| crystal | space group | experimental value | theory | bulk modulus [GPa] |
|---|---|---|---|---|
| ZrHfN₂ | P6̄m2 | - | DFT (PBE) | 254 |
| Co₄Mo₂NbHfSi₄ | Pm | - | SevenNet-l3i5 (machine-learned potential) | 210 |
| Ag₂CuRh | Cmmm | - | DFT (PBEsol) | 165 |
| Nb2Mn | P-3m1 | - | DFT (PBE) | 191 |
| Hf₆C₅ | C2/m | - | SevenNet-0 (machine-learned potential) | 208 |
| NbTaN₂ | Amm2 | - | DFT (PBE) | 331 |
| PtNiCoSi₆ | Imm2 | - | SevenNet-l3i5 (machine-learned potential) | 150 |
| PbZrBa₂O₆ | Fm3̄m | - | DFT (PBEsol) | 142 |
| BiGaSr₃Ba₃O₂ | P4̄m2 | - | SevenNet-l3i5 (machine-learned potential) | 29 |
| Si4Sn3Ge | P-43m | - | DFT (PBE) | 59 |
| Al₄In₈P₁₀SbAs | Cm | - | PET-OMat-S+D3(BJ) (machine-learned potential) | 67 |
| GaInSc₂N₄ | I4/mmm | - | MACE-MPA-0 (machine-learned potential) | 184 |
| Ga₄Sb₃P | P4̄3m | - | PET-MAD-S 1.6 (machine-learned potential) | 54 |
| LaYRh6B2 | P4/mmm | - | DFT (PBE) | 174 |
| ThBaTe₄ | C2/m | - | MACE-MPA-0 (machine-learned potential) | 36 |
| GaAl₂In₃N₆ | P31m | - | PET-OMat-S (machine-learned potential) | 144 |
| La₄Zn₈C₄AsP₃ | I4mm | - | MACE-MPA-0 (machine-learned potential) | 86 |
| PtPdSi2 | Pmc21 | - | PET-MAD-S 1.6 (machine-learned potential) | 160 |
| Sn₂CuAu | P3̄m1 | - | DFT (PBEsol) | 92 |
| Sn₃N₄ | I4̄3d | Sn3N4 (γ, spinel, Fd-3m): bulk modulus = 149 GPa (equation of state) | r2SCAN meta-GGA | 92 |
| CuAu-I GaAlAs₂ | - | - | GFN1-xTB (tight binding) | 63 |
| Ni₄Pd | C2/m | - | SevenNet-0 (machine-learned potential) | 216 |
| MgCd3Zn2S6 | C2 | - | DFT (PBEsol) | 66 |
| WGeSi | P4/nmm | - | PET-MAD-S 1.6 (machine-learned potential) | 187 |